Computed values

compound	case	functional	remark	net growth per cycle of rhodium at a deposition temperature of 100 °C [atoms/nm²]	net growth per cycle of rhodium at a deposition temperature of 300 °C [atoms/nm²]	net growth per cycle of rhodium at a deposition temperature of 400 °C [atoms/nm²]
Rh(hfac)(CO)2/O2/H2 thermal ALD process for Rh on Rh(100)	doses: 10 Pa for 2 s then 100 Pa for 10 s then 100 Pa for 10 s, with 5 s purges, hfac: hexafluoroacetylacetonate	a mean-field microkinetic model on optB88-vdW//rev-vdW-DF2 (worse than guessing on published processes)	this model missed its lab check; the model has no sink for the precursor's carbon, so any that stays limits growth; saturation is unsure, as dense layers rebuild the surface; self-limited growth	1.0	2.6	2.7